DFT results

1. Ti4Rh3Pd intermetallic in Pmma, No. 51: r2SCAN average QTAIM atomic volume of Ti 9.9 Å3, average QTAIM atomic volume of Rh 20.2 Å3, average QTAIM atomic volume of Pd 19.5 Å3
2. Fe2CoIr5 intermetallic in I4/mmm, No. 139: r2SCAN average net Bader charge per Fe atom 0.84 e, average net Bader charge per Co atom 0.45 e, average net Bader charge per Ir atom -0.42 e
3. BaCuPu2N4 (barium copper plutonium nitride) in Cmcm, No. 63: HSE06 theoretical electronic band gap 0.0 eV
4. ZnRe2O8·4H2O in P-1, No. 2: r2SCAN+rVV10 Zn 3d orbital occupancy per atom 9.9, occupied Zn 3d band center relative to the valence band maximum -3.19 eV, Re 5d orbital occupancy per atom 3.9, occupied Re 5d band center relative to the valence band maximum -4.46 eV, O 2p orbital occupancy per atom 4.8, occupied O 2p band center relative to the valence band maximum -2.61 eV
5. Ca3SbN in P63/mmc, No. 194: HSE06 theoretical direct gap E_g^dir 1.51 eV, theoretical E_g (with SOC) 1.20 eV, theoretical lowest direct energy gap with spin–orbit effects 1.45 eV
6. CrV2Te4 in Cm: r2SCAN average net Bader charge per Cr atom 0.98 e, average net Bader charge per V atom 1.12 e, average net Bader charge per Te atom -0.81 e
7. Hf3NiIr2ZnAl2 in Amm2, No. 38: r2SCAN unscreened intraband plasma energy 3.38 eV, lowest bare plasma energy over all polarisations 2.04 eV, lowest plasmon excitation energy 17.91 eV, opaque-surface solar absorptance α_sol 44 %, T_lum (film thickness 10 nm) 23 %, width of the hyperbolic region 0.00 eV
8. CsCeGeS4 in P21/m, No. 11: HSE06 theoretical direct gap E_g^dir 3.44 eV
9. SrIr intermetallic in P63/mmc, No. 194, recoil-free γ-ray resonance absorption by iridium-193: r2SCAN Ir Mössbauer isomer shift with respect to iridium metal 2.82 mm/s
10. PbTa2V2O11 (lead tantalum vanadium oxide) in R-3m, No. 166: r2SCAN V_zz at the Pb nucleus -26.9 ×10²¹ V/m², asymmetry parameter of the electric field gradient at Pb 0.00, V_zz at the Ta nucleus -2.70 ×10²¹ V/m², asymmetry parameter of the electric field gradient at Ta 0.00, absolute value of the nuclear quadrupole coupling constant of tantalum 207 MHz, highest NQR transition frequency for Ta 44.4 MHz
11. SrAg3Zn2 intermetallic in Cmcm, No. 63: r2SCAN width of the hyperbolic region 0.00 eV, mean interband ε″ (800–2500 nm) 41
12. Sc6SnGe2Se3 in C2/m, No. 12: r2SCAN (remark: metallic, and in good metals electrons carry most of the heat) B/G 1.71, longitudinal speed of sound 5.23 km s⁻¹, transverse elastic wave velocity v_t 3.00 km s⁻¹, Debye-averaged speed of sound 3.33 km s⁻¹, θ_D 356 K, κ_ph,min 0.81 W/m-K
13. Zr4Ni2Ga5 intermetallic in P2/m, No. 10: r2SCAN density of states at the Fermi level 0.48 per eV per atom
14. Li2HgSI2 in Cmc21: r2SCAN+rVV10 shifted to the HSE06 gap refractive index n_a at 589 nm 1.99, n (E ∥ b, λ = 589 nm) 2.14, c-axis refractive index at 589 nm 2.21
15. Ba2Mn3Sb2O2 in I4/mmm, No. 139: r2SCAN modulus of rigidity (G) 36.7 GPa, E 89.9 GPa, Poisson's ratio ν 0.23, calculated density 6.02 g/cm^3, modulus of hydrostatic compression 53.4 GPa, elastic anisotropy index Aᵁ 0.40
16. C12H14Cu3I3N4S in P-1, No. 2: r2SCAN+rVV10 modulus of rigidity (G) 6.1 GPa, E 16.1 GPa, Poisson's ratio ν 0.33, calculated density 2.88 g/cm^3, modulus of hydrostatic compression 14.6 GPa, elastic anisotropy index Aᵁ 2.6
17. RbRa2Ni2F9 in R3m: r2SCAN+U energy offset ΔE to the next same-spin valence band 0.00 eV, absolute energy difference between the majority- and minority-spin VBMs 0.05 eV
18. RbAuF6 (rubidium gold fluoride) in R-3, No. 148: r2SCAN shifted to the HSE06 gap n_⊥c (λ = 589 nm) 1.70, c-axis refractive index at 589 nm 1.73
19. Tl2Sr(TeO3)2 in C2/m, No. 12: r2SCAN+rVV10 theoretical electronic band gap 1.9 eV
20. Sc2S3 (scandium sulfide) in P-3m1, No. 164: r2SCAN+rVV10 theoretical direct gap E_g^dir 2.59 eV; vs measured: Sc2S3 (Fddd): band gap = 2.8 eV
21. K2CaNiF6 (potassium calcium nickel fluoride) in Fm-3m, No. 225: r2SCAN+U formation energy per atom -3.2 eV atom⁻¹
22. YAgHfS4 (yttrium silver hafnium sulfide) in Imma, No. 74: r2SCAN Ag 4d orbital occupancy per atom 9.8, occupied Ag 4d band center relative to the valence band maximum -2.96 eV, Y 4d orbital occupancy per atom 1.7, Hf 5d orbital occupancy per atom 2.5, S 3p orbital occupancy per atom 4.8, occupied S 3p band center relative to the valence band maximum -2.70 eV
23. cubic RbNiF3 in Pm-3m: r2SCAN+U average net Bader charge per Rb atom 0.90 e, average net Bader charge per Ni atom 1.50 e, average net Bader charge per F atom -0.80 e
24. Zr4Ir7Ga6 intermetallic in Im-3m, No. 229: r2SCAN imaginary part of the dielectric constant due to interband transitions at 3 eV 22, imaginary part of the dielectric constant due to interband transitions at 5 eV 11
25. Cs2Ag2MnBr6 (cesium silver manganese bromide) in R-3m, No. 166: r2SCAN+U+rVV10 formation energy per atom -1.2 eV atom⁻¹
26. YPdGe2 (yttrium palladium germanide) in R-3m, No. 166: r2SCAN color coordinate L* 75, CIELAB red-green coordinate a* 1, CIE b* 1, CIELAB chroma C* 2
27. CrAlSi (chromium aluminum silicide) in Cm, No. 8: r2SCAN largest sphere-integrated spin magnetic moment 1.28 μ_B
28. CaPdAu4 intermetallic in F-43m, No. 216: r2SCAN Au–Au nearest-neighbor distance 2.73 Å, nearest-neighbour Ca–Au distance 3.21 Å, nearest-neighbour Pd–Au distance 3.21 Å
29. Au2GaAl3 intermetallic in P-4m2, No. 115: r2SCAN imaginary part of the dielectric constant due to interband transitions at 3 eV 20, imaginary part of the dielectric constant due to interband transitions at 5 eV 6.8
30. UCl3F in C2/m, No. 12: HSE06 theoretical direct gap E_g^dir 3.12 eV
31. La8Ag2Au intermetallic in C2/m, No. 12: r2SCAN absorption cross section per particle volume (C_abs/V) for a small sphere immersed in water, 400 to 700 nm 20 μm²/μm³, absorption cross section per particle volume (C_abs/V) for a small sphere immersed in water, 700 to 1350 nm 3.9 μm²/μm³
32. Ag3TcI2Cl6 in C2/m, No. 12: r2SCAN+rVV10 plasma energy ħω_p 1.28 eV, square root of the mean-square Fermi velocity 2.12 ×10⁵ m/s, product of electrical resistivity ρ and carrier mean free path λ 66.2 ×10⁻¹⁶ Ω m², minimum plasma frequency 0.81 eV, max. plasma freq. 1.48 eV, ρ_0λ along the best axis 47.6 ×10⁻¹⁶ Ω m²